With a photodiode's simulation (drift-diffusion, with HSE06's gap and AMSET on r²SCAN's bands), we obtain for zirconium tungstate (ZrW2O8) (space group P213) (wavelength: 193, thickness: 1200, diameter: 40, bias: 3, gap: HSE06, bands: semilocal) a photodiode f_3dB of 0.71 GHz, a quantum efficiency under 193 nm illumination of 100 %, a product of 3 dB bandwidth and QE of 0.71 GHz and a photodiode saturation current density of 99.6 A/cm².
With a photodiode's simulation (drift-diffusion, with HSE06's gap and AMSET on r²SCAN's bands), we obtain for MgGa2SnAs4 (space group I-4) (wavelength: 1000, thickness: 2500, diameter: 30, bias: 5, gap: HSE06, bands: semilocal) a photodiode f_3dB of 31.12 GHz, a quantum efficiency under 1000 nm illumination of 100 %, a product of 3 dB bandwidth and QE of 31.07 GHz and a photodiode saturation current density of 3828.4 A/cm².
With a photodiode's simulation (drift-diffusion, with HSE06's gap and AMSET on r²SCAN's bands), we obtain for Zn6Ge5SiAs12 (space group I-4) a photodiode f_3dB of 164.45 GHz, a product of 3 dB bandwidth and QE of 164.20 GHz, a photodiode saturation current density of 19678.9 A/cm² and a quantum efficiency under 630 nm illumination of 100 %.
Calculations on sphalerite-type cadmium(II) selenide (wavelength: 630, thickness: 500, diameter: 5, bias: 0, gap: HSE06, bands: semilocal, shift: 0.39) with a photodiode's simulation (drift-diffusion from r²SCAN and HSE06, with an input set by hand) (remark: with an input set by hand) yield a photodiode f_3dB of 16.93 GHz, a quantum efficiency under 630 nm illumination of 79 %, a product of 3 dB bandwidth and QE of 13.42 GHz and a photodiode saturation current density of 4347.6 A/cm².